Simulation summary

Task: estimate the r²SCANh result for Cs5AuSn4 (R-3).
Answer: net moment 0.0 μB per atom

Q: What does r2SCAN give for orthorhombic Al4RhYLaSi2 (Amm2)?
A: The net moment is 0.0 μB per atom.

Q: What does r2SCAN give for monoclinic Nb2Ti3Sb (C2/m)?
A: The net moment is 0.0 μB per atom.

Q: What does r2SCAN give for rhombohedral Sc2Fe3Ag3O3F12 (R32)?
A: The net moment is 0.0 μB per atom.

Task: estimate the r²SCAN+rVV10 result for hexagonal Au3YS3 (P6_3/mmc).
Answer: net moment 0.0 μB per atom

Task: estimate the r²SCAN+rVV10 result for monoclinic TaOs3Tl4O12 (C2).
Answer: net moment 0.0 μB per atom

Task: estimate the r2SCAN result for hexagonal SnInNb (P6_222).
Answer: net moment 0.0 μB per atom

Q: What does r²SCAN+U give for orthorhombic CuAg2O2 (Immm)?
A: The net moment is 0.0 μB per atom.

Task: estimate the r²SCAN+U result for monoclinic AuCo3O6 (P2_1/c).
Answer: net moment 0.4 μB per atom

Q: What does r²SCAN+U give for tetragonal VMn4O10 (P4_2/mnm)?
A: The net moment is 0.0 μB per atom.

Q: What does r2SCAN give for orthorhombic ThY3SbO5 (Imm2)?
A: The net moment is 0.0 μB per atom.

Q: What does r²SCAN+rVV10 give for orthorhombic ZrSc3O5N (I2_12_12_1)?
A: The net moment is 0.0 μB per atom.

Q: What does r²SCAN+rVV10 give for SnMo2O5 (C2/c)?
A: The net moment is 0.0 μB per atom.

Q: What does r²SCAN+rVV10 give for LuNbO3 (Pbcm)?
A: The net moment is 0.0 μB per atom.

Task: estimate the r²SCAN+rVV10 result for orthorhombic AlZr2Sb2 (Immm).
Answer: net moment 0.0 μB per atom

Q: What does r²SCAN+rVV10 give for AlPO4 (P42/m)?
A: The net moment is 0.0 μB per atom.

Q: What does r2SCAN give for monoclinic Ir2CuO5 (C2/c)?
A: The net moment is 0.0 μB per atom.

Q: What does r2SCAN give for trigonal In2Si (P-3m1)?
A: The net moment is 0.0 μB per atom.

Task: estimate the r2SCAN result for monoclinic MnAlO4H (Pm).
Answer: net moment 0.0 μB per atom

Task: estimate the r²SCANh result for tetragonal RuCs3O2 (P4_2/mnm).
Answer: net moment 0.0 μB per atom

Task: estimate the r2SCAN result for tetragonal Y2Sr2CP2 (P4/nmm) (remark: the magnetic order is undecided).
Answer: net moment 0.0 μB per atom

Q: What does r²SCAN+rVV10 give for trigonal RuRhBiO6 (P-31m) (remark: the magnetic order is undecided)?
A: The net moment is 0.1 μB per atom.

Task: estimate the r2SCAN result for ZrGeO (Cmcm).
Answer: net moment 0.0 μB per atom

Q: What does r²SCAN+rVV10 give for orthorhombic ZrSbAs (Cmcm)?
A: The net moment is 0.0 μB per atom.

Task: estimate the r²SCAN+rVV10 result for BiNbO5 (P21/c).
Answer: net moment 0.0 μB per atom

Q: What does r2SCAN give for Ni5Zn (P63/mcm)?
A: The net moment is 0.5 μB per atom.

Task: estimate the r²SCAN+U result for monoclinic Mo2Mg3O6 (C2/c).
Answer: net moment 0.0 μB per atom

Q: What does r2SCAN give for hexagonal ZrInMgN3 (P6_3mc)?
A: The net moment is 0.0 μB per atom.

Q: What does r2SCAN give for MgTi2O4 (R3m)?
A: The net moment is 0.0 μB per atom.

Task: estimate the r²SCAN+rVV10 result for tetragonal ZnBiLaO4 (P4/nmm).
Answer: net moment 0.0 μB per atom

Task: estimate the r2SCAN result for cubic Tc3WO12 (Im-3m).
Answer: net moment 0.0 μB per atom

Task: estimate the r2SCAN result for TiMn2Rh (P4/mmm).
Answer: net moment 0.4 μB per atom